Simulation summary

Q: What does DFT-HSE06 give for titanium vanadium carbide (Ti₃V₂C₅) in C2/m?
A: The atomic volume is 9.4 Å^3/atom.